DFT results

Compound  Symmetry  System  Theory  Remark  Result
TlAuP$_2$  R3m  -  DFT-PBEsol  -  electronic density of states near the Fermi level (within about 0.4 eV) 0.564 states/eV per atom
Sr3Zn4Sb4  C2/m  neutral Zn vacancy, 33-atom cell  DFT-PBE  -  electronic density of states near the Fermi level (within about 0.4 eV) 0.319 states/eV per atom
AuTl$_2$  I4/mcm  -  WC+SOC  -  electronic density of states near the Fermi level (within about 0.4 eV) 0.455 states/eV per atom
GeSi$_3$  R$\bar{3}$  As substituting for Ge, sublattice concentration 1/8  TPSS  -  electronic density of states near the Fermi level (within about 0.4 eV) 0.179 states/eV per atom
Ru$_4$Pb$_4$O$_{13}$  I$\bar{4}$m2  neutral vacancy on the O sublattice (site 1 of 3), 42-atom host supercell  RPBE  -  electronic density of states near the Fermi level (within about 0.4 eV) 0.555 states/eV per atom
CuGeAs  F$\bar{4}$3m  neutral antisite As on the Cu sublattice, 24-atom host supercell  DFT (LDA)  -  electronic density of states near the Fermi level (within about 0.4 eV) 0.327 states/eV per atom
Si$_2$CGe  R3m  P substituting for C, sublattice concentration 1/7  TPSS  -  electronic density of states near the Fermi level (within about 0.4 eV) 0.217 states/eV per atom
Al$_3$S$_4$  Fd$\bar{3}$m  -  AM05  doubtful  electronic density of states near the Fermi level (within about 0.4 eV) 0.224 states/eV per atom
PtPdSi  C2/m  In substituting for Pd, 1 in 8  DFT-PBE  -  electronic density of states near the Fermi level (within about 0.4 eV) 0.476 states/eV per atom
ZrTi$_3$N$_4$  C2/m  -  DFT-PBEsol  -  electronic density of states near the Fermi level (within about 0.4 eV) 0.397 states/eV per atom
ZrAs  Fm-3m  -  DFT-PBE  -  electronic density of states near the Fermi level (within about 0.4 eV) 0.485 states/eV per atom
Cu12AlZnBi2  P-6m2  -  DFT-PBEsol  -  electronic density of states near the Fermi level (within about 0.4 eV) 0.316 states/eV per atom
IrO$_2$  P4$_2$/mnm  Sb substituting for Ir, sublattice concentration 1/8  DFT-PBEsol  -  electronic density of states near the Fermi level (within about 0.4 eV) 0.422 states/eV per atom
ScAl2As3  P-6m2  -  DFT-PBE  -  electronic density of states near the Fermi level (within about 0.4 eV) 0.271 states/eV per atom
TiMoCN  P3m1  -  DFT (r2SCAN)  -  electronic density of states near the Fermi level (within about 0.4 eV) 0.652 states/eV per atom
Hf2CN  P-3m1  -  optB88-vdW  -  electronic density of states near the Fermi level (within about 0.4 eV) 0.296 states/eV per atom
famatinite Cu$_3$SbS$_4$  I$\bar{4}$2m  Zn substituting for Cu (site 2 of 2), 8.33% Zn substitution  DFT (r2SCAN)  -  electronic density of states near the Fermi level (within about 0.4 eV) 0.272 states/eV per atom
WMo$_3$N$_4$  P$\bar{3}$m1  -  DFT (r2SCAN)  -  electronic density of states near the Fermi level (within about 0.4 eV) 0.375 states/eV per atom
InAlAsSb  R3m  Se substituting for As, 25% Se substitution  LAK  -  electronic density of states near the Fermi level (within about 0.4 eV) 0.383 states/eV per atom
MnCo$_4$Ni$_3$  P$\bar{4}$m2  Fe substituting for Co (site 3 of 3), 25% Fe substitution  DFT-PBEsol  -  electronic density of states near the Fermi level (within about 0.4 eV) 1.212 states/eV per atom; electron spin polarization in an energy window around E$_F$ -17.02 %; cell spin magnetic moment 11.55 μ_B; maximum spin magnetic moment on a single atom 2.843 μ_B
LaYAl$_4$  I$\bar{4}$m2  -  DFT (LDA)  -  electronic density of states near the Fermi level (within about 0.4 eV) 0.571 states/eV per atom
Pd$_4$SiGe$_3$  Pm  -  MS2  -  electronic density of states near the Fermi level (within about 0.4 eV) 0.266 states/eV per atom
In4NSb3  Amm2  -  revPBE  -  electronic density of states near the Fermi level (within about 0.4 eV) 0.302 states/eV per atom
SnGe$_2$  P3m1  neutral antisite Ge on the Sn sublattice (site 2 of 2), 24-atom host supercell  DFT-PBE  -  electronic density of states near the Fermi level (within about 0.4 eV) 0.098 states/eV per atom
Co$_2$NiRuSi$_8$  Fmmm  neutral interstitial Ru, 24-atom host supercell  DFT (LDA)  -  electronic density of states near the Fermi level (within about 0.4 eV) 0.347 states/eV per atom
YThN2  P4/mmm  -  AM05  -  electronic density of states near the Fermi level (within about 0.4 eV) 0.271 states/eV per atom
Ag$_2$CuSn  P2$_1$/m  Pb substituting for Ag (11-fold site), with 6.25% lead and -1.2% equibiaxial strain parallel to (001) in the ordered crystal's frame  optB88-vdW  -  electronic density of states near the Fermi level (within about 0.4 eV) 0.284 states/eV per atom
In$_2$TeP  R$\bar{3}$m  Cl substituting for P, sublattice concentration 1/7  DFT-PBE  -  electronic density of states near the Fermi level (within about 0.4 eV) 0.281 states/eV per atom
NiCu3Al4  P4/mmm  -  DFT-PBEsol  -  electronic density of states near the Fermi level (within about 0.4 eV) 0.240 states/eV per atom
WMoN$_2$  P6$_3$/mmc  O substituting for N, sublattice concentration 1/16  DFT-PBEsol  -  electronic density of states near the Fermi level (within about 0.4 eV) 0.405 states/eV per atom
HfZrV$_2$Te$_8$  P2/m  -  DFT (LDA)  -  electronic density of states near the Fermi level (within about 0.4 eV) 0.686 states/eV per atom; maximum spin magnetic moment on a single atom 0.002 μ_B; electron spin polarization in an energy window around E$_F$ 42.56 %
ScTi3N4  Pm-3m  -  DFT-PBEsol  -  electronic density of states near the Fermi level (within about 0.4 eV) 0.367 states/eV per atom; mixing energy relative to TiN and ScN in the Fm$\bar{3}$m structure 28.40 meV per atom